{"formula": "trigonal SrCa2F6", "sg": "P-31m", "xc": "PBEsol", "formation energy [eV per atom]": -3.87}